DFT results

Formula; Case; Theory; Remark; Result
an S vacancy with added NH near the interface of amorphous HfO2 on monolayer WS2; 1.5 Å into the monolayer WS2 from interface 1; r²SCAN+rVV10; "one site in one model; the passivant doesn't stay bonded at the defect; includes a wider rearrangement of the stack; not checked against measurements"; "passivation reaction energy (negative if exothermic) exchanging atoms with N2 molecules and H2 molecules (Fermi level at mid-gap of monolayer WS2) -3.45 eV; passivation reaction energy (negative if exothermic) from NH3, releasing H2 (Fermi level at mid-gap of monolayer WS2) -2.46 eV"
oxygen vacancy complexed with NH in the vicinity of the SiO2/InGaZnO4 interface (both amorphous, model 2); distance from interface 2 into the amorphous InGaZnO4: 1.3 Å; DFT (r2SCAN); "one site in one model; a lower structure may be missing; the passivant doesn't stay bonded at the defect; the defect moves or rebonds away from this site; includes a wider rearrangement of the stack; an unsure charge correction; not checked against measurements"; "passivation reaction energy (negative if exothermic) exchanging atoms with N2 molecules and H2 molecules (Fermi level at mid-gap of amorphous InGaZnO4) -0.46 eV; passivation reaction energy (negative if exothermic) from NH3, releasing H2 (Fermi level at mid-gap of amorphous InGaZnO4) 0.53 eV"
an O vacancy with added NH near the interface of amorphous Al2O3 on β-Ga2O3(-201); 1.1 Å into the amorphous Al2O3 from interface 1; HISS; "one site in one model; a lower structure may be missing; not checked against measurements"; "passivation reaction energy (negative if exothermic) exchanging atoms with N2 molecules and H2 molecules (Fermi level at mid-gap of β-Ga2O3) -0.73 eV; passivation reaction energy (negative if exothermic) from NH3, releasing H2 (Fermi level at mid-gap of β-Ga2O3) 0.49 eV"